PET-OMAD-S (machine-learned potential) run on MoNb10Sn4W (space group I-42m) finished: heat of formation = -0.16 eV per atom
r²SCAN+rVV10 run on HfPdTi (space group Pnma) finished: heat of formation = -0.40 eV per atom
MACE-MPA-0 (machine-learned potential) run on Cl4Cs2Yb (space group I4/mmm) finished: heat of formation = -2.36 eV per atom
MACE-MPA-0 (machine-learned potential) run on CoHf3Si3 (space group C2/m) finished: heat of formation = -0.85 eV per atom